Simulation summary

Calculations on a free-standing brookite TiO₂(111) slab with 4 cation layers (indexed in a 9.2 × 5.4 × 5.1 Å basis, double-sided HF adsorption, 4 per side per 74 Å² cell) with one-shot HSE06 on r2SCAN+rVV10 orbitals and geometries (remark: not checked against measurements; these methods wrongly put other TiO2 phases below rutile) yield an energy with respect to bulk rutile (P42/mnm) and gas-phase HF at 0 K of -148.1 meV per cation and a bulk energy difference ΔE (parent crystal minus P42/mnm rutile) of -42.7 meV per cation.